Simulation summary

When TlGe2BO6 [I4_1/a, #88] is calculated with HSE06, the theoretical electronic band gap is 5.56 eV.